Simulation summary

CaSi3 [I4/mmm, no. 139]
functional: GAM
density of states within about 0.4 eV of the Fermi level: 0.342 states/eV per atom

SrRuIrO6 [P312], neutral Kr interstitial, 27-atom cell
functional: PBEsol
remark: doubtful: the moment doesn't fit the electron count, so bands are partly filled on this k-mesh
density of states within about 0.4 eV of the Fermi level: 0.601 states/eV per atom
spin polarisation near the Fermi level: 6.32 %
net spin moment of the cell: 2.63 μB
largest spin moment on one atom: 0.649 μB

Ni4Pt3Fe6Mn [P4mm, no. 99], Co atom occupying a Fe lattice site (CoFe) (site 4 of 6), x_Co = 16.7%
functional: PBEsol
density of states within about 0.4 eV of the Fermi level: 0.956 states/eV per atom
spin polarisation near the Fermi level: -40.18 %
net spin moment of the cell: 22.36 μB
largest spin moment on one atom: 3.218 μB

MnYb2Se4 [Fd-3m, no. 227], neutral antisite Mn on the Yb sublattice (MnYb), 28-site supercell
functional: r2SCAN
remark: 4f moments left out
density of states within about 0.4 eV of the Fermi level: 0.315 states/eV per atom
spin polarisation near the Fermi level: 7.16 %
net spin moment of the cell: 19.88 μB
largest spin moment on one atom: 4.334 μB